Simulation summary

According to ωB97M-V/SMD//B3LYP-D4, the fifth transition state in the aqueous cleavage of the Si-N bond of Si(NH2)2-NH in the ring Si(NH2)2NH(SiH2NH)3 (a cluster model of silicon nitride) by HF with H3O⁺ (3 further explicit waters, etchant at 1 mol/L, its parts already together, associative path; at this point: Si-N breaks) has a Wiberg bond order between the central Si and the leaving N of 0.08, a net atomic charge of the silicon centre from intrinsic atomic orbitals of 1.82 e and an IAO-derived partial atomic charge on the N being displaced of -1.02 e.
According to ωB97M-V/SMD//B3LYP-D4, the earliest intermediate in the hydrolysis under H3O⁺ acid of the Si-N bond joining SiF3 to NHSi(CH3)3 (a SiCN cluster model) in water (3 further explicit waters, etchant at 1 mol/L, associative path; at this point: adduct) has a Wiberg bond order between the central Si and the leaving N of 0.78, a net atomic charge of the silicon centre from intrinsic atomic orbitals of 1.99 e, an IAO-derived partial atomic charge on the N being displaced of -1.16 e and a new-bond Si–O Wiberg index of 0.36.
At the ωB97M-V/SMD//B3LYP-D4 level, transition state 3 for aqueous-phase rupture of the Si–N bond by HF in a Si(NH2)2(OH)-NHSiH3 cluster representing silicon nitride (6 further explicit waters, etchant at 1 mol/L, associative path; at this point: H transfer) shows a Wiberg bond order between the central Si and the leaving N of 0.78, a net atomic charge of the silicon centre from intrinsic atomic orbitals of 1.77 e and an IAO-derived partial atomic charge on the N being displaced of -1.18 e.
At the ωB97M-V/SMD//B3LYP-D4 level, the second intermediate in the aqueous cleavage of the Si-N bond of Si(NH2)(OH)2-NHSiH3 (a cluster model of silicon nitride) by F⁻ with NH4⁺ (3 further explicit waters, etchant at 1 mol/L, its parts already together, associative path; at this point: adduct) shows a Wiberg bond order between the central Si and the leaving N of 0.40, a net atomic charge of the silicon centre from intrinsic atomic orbitals of 1.85 e, an IAO-derived partial atomic charge on the N being displaced of -0.95 e and a new-bond Si–F Wiberg index of 0.50.